Simulation summary

Calculations on rhombohedral Cr1 Ga1 In1 O6 Sc1 (space group No. 146) with LDA+U (remark: doubtful: it includes the strain energy of another functional's geometry) yield an energy of mixing ΔE$_{mix}$ (reference states: ScIn$_2$CrO$_6$ and ScGa$_2$CrO$_6$, both in space group R3) of -0.166 meV atom⁻¹.